Simulation summary

With r2SCAN+rVV10, we obtain for PF3(21-32) [P63mc] a γ_surf of 0.12 J/m^2.